Calculated properties

PdSi in Pnma, freestanding 1.21 nm (010) film, 7-layer slab at 300 K, current in the [001] direction by PBEsol + non-self-consistent spin-orbit coupling on rescaled r2SCAN geometries (remark: not checked against measurements) → ballistic conductance per width 5.72 G₀/nm, ballistic conductance per cross-sectional area 0.369 ×10¹⁵ S/m², ratio to the bulk's ballistic conductance per area 0.799, ratio to the bulk's conductivity (at the same constant relaxation time) 0.458
IrSi in Pnma, free-standing 0.83 nm thick (101) film, 12 atomic layers, both faces Ir-terminated and cut 0.21 Å above the next Si layer, 300 K, current along [010] by PBEsol on rescaled r2SCAN geometries (remark: not checked against measurements; functionals differ widely on its moments) → ballistic conductance per width (Fermi level shifted by -0.2 eV) 6.26 G₀/nm, ballistic conductance per width (Fermi level shifted by -0.1 eV) 7.35 G₀/nm, ballistic conductance per width (Fermi level shifted by +0.1 eV) 8.10 G₀/nm, ballistic conductance per width (Fermi level shifted by +0.2 eV) 8.34 G₀/nm
Ti in P63/mmc, freestanding 0.67 nm (10-11) film, 6 atomic planes, top and bottom Ti-terminated and truncated 0.37 Å above the next plane, [11-2-3] transport at 300 K by r2SCAN (remark: not checked against measurements; magnetic here, unlike the bulk, perhaps spuriously; functionals differ widely on its moments; very sensitive to the Fermi level) → ballistic conductance per width 2.05 G₀/nm, ballistic conductance per cross-sectional area 0.238 ×10¹⁵ S/m², ratio to the bulk's ballistic conductance per area 0.356, ratio to the bulk's conductivity (at the same constant relaxation time) 0.163, share of the ballistic conductance in the better-conducting spin channel 50 %
Mo3Al in Pm-3n, freestanding 1.42 nm (100) film, 11-atomic-layer slab, Al/Mo termination on both surfaces, T = 300 K, transport along the higher-conductivity in-plane <100> direction by RPBE on rescaled r2SCAN geometries (remark: not checked against measurements) → ballistic conductance per width 9.63 G₀/nm, ballistic conductance per cross-sectional area 0.520 ×10¹⁵ S/m², ratio to the bulk's ballistic conductance per area 0.923, ratio to the bulk's conductivity (at the same constant relaxation time) 0.723
OsSi in Pm-3m, free-standing 1.1 nm thick (111) film, 13 atomic layers, both faces Si-terminated, 300 K, current along [10-1] by PBEsol on rescaled r2SCAN geometries (remark: not checked against measurements) → ballistic conductance per width (Fermi level shifted by -0.2 eV) 9.19 G₀/nm, ballistic conductance per width (Fermi level shifted by -0.1 eV) 9.72 G₀/nm, ballistic conductance per width (Fermi level shifted by +0.1 eV) 7.33 G₀/nm, ballistic conductance per width (Fermi level shifted by +0.2 eV) 6.33 G₀/nm
TiSi2 in Fddd, freestanding 3.09 nm (010) film, a < b < c, 45 atomic layers thick, both surfaces Si-terminated, cut 0.72 Å above the next Ti plane, T = 300 K, transport along [10-1] by PBEsol on rescaled r2SCAN geometries (remark: not checked against measurements) → ballistic conductance per width 18.7 G₀/nm, ballistic conductance per cross-sectional area 0.471 ×10¹⁵ S/m², ratio to the bulk's ballistic conductance per area 0.805, ratio to the bulk's conductivity (at the same constant relaxation time) 0.607
PtAl in P213, freestanding 1.22 nm (100) film, 10 atomic layers, Al/Pt termination on both surfaces, each cut 0.92 Å above the next Al/Pt layer, ordered Cl adlayer on the top surface at 4.2 atoms/nm², T = 300 K, transport along the higher-conductance in-plane <100> direction by r2SCAN (remark: not checked against measurements) → ballistic conductance per width (Fermi level shifted by -0.2 eV) 5.01 G₀/nm, ballistic conductance per width (Fermi level shifted by -0.1 eV) 3.44 G₀/nm, ballistic conductance per width (Fermi level shifted by +0.1 eV) 4.66 G₀/nm, ballistic conductance per width (Fermi level shifted by +0.2 eV) 4.83 G₀/nm
TaAs in I41md, freestanding 0.59 nm (001) film, asymmetric slab of 4 atomic layers, ordered O adlayer (8.4 atoms/nm²) on the Ta-terminated top surface, 300 K, transport along the higher-conductivity in-plane <100> direction by RPBE on rescaled r2SCAN geometries (remark: not checked against measurements) → ballistic conductance per width (Fermi level shifted by -0.2 eV) 3.36 G₀/nm, ballistic conductance per width (Fermi level shifted by -0.1 eV) 3.91 G₀/nm, ballistic conductance per width (Fermi level shifted by +0.1 eV) 4.29 G₀/nm, ballistic conductance per width (Fermi level shifted by +0.2 eV) 4.24 G₀/nm
OsAl in Pm-3m, freestanding 4.03 nm (110) film, 19-layer slab at 300 K, current in the [001] direction by RPBE on rescaled r2SCAN geometries (remark: not checked against measurements) → ballistic conductance per width 60.0 G₀/nm, ballistic conductance per cross-sectional area 1.14 ×10¹⁵ S/m², ratio to the bulk's ballistic conductance per area 0.925, ratio to the bulk's conductivity (at the same constant relaxation time) 0.789
MoSi2 in I4/mmm, freestanding 1.19 nm (101) film, 12 atomic planes, both sides ending in Si 0.99 Å above the adjacent Mo plane as cut, ordered F overlayer adsorbed on the upper side at 7.4 atoms nm⁻², current in the [010] direction at 300 K by r2SCAN (remark: not checked against measurements) → ballistic conductance per width 4.33 G₀/nm, ballistic conductance per cross-sectional area 0.283 ×10¹⁵ S/m², ratio to the bulk's ballistic conductance per area 2.61, ratio to the bulk's conductivity (at the same constant relaxation time) 1.84, ratio to the clean film's ballistic conductance (along the same crystal direction) 0.580
TaC in Fm-3m, freestanding 1.93 nm (111) film, 15 atomic layers, Ta-terminated on both sides, T = 300 K, transport along [10-1] by r2SCAN (remark: not checked against measurements) → ballistic conductance per width (Fermi level shifted by -0.2 eV) 13.4 G₀/nm, ballistic conductance per width (Fermi level shifted by -0.1 eV) 14.4 G₀/nm, ballistic conductance per width (Fermi level shifted by +0.1 eV) 12.3 G₀/nm, ballistic conductance per width (Fermi level shifted by +0.2 eV) 12.7 G₀/nm
Pt in Fm-3m, freestanding 1.13 nm (111) film, 5 atomic planes, ordered array of 7.5 O adatoms per nm² on the upper surface, at 300 K, current flow in the [10-1] direction by r2SCAN on rescaled PBEsol geometries (remark: not checked against measurements) → ballistic conductance per width 15.7 G₀/nm, ballistic conductance per cross-sectional area 1.07 ×10¹⁵ S/m², ratio to the bulk's ballistic conductance per area 0.527, ratio to the bulk's conductivity (at the same constant relaxation time) 0.300, ratio to the clean film's ballistic conductance (along the same crystal direction) 0.579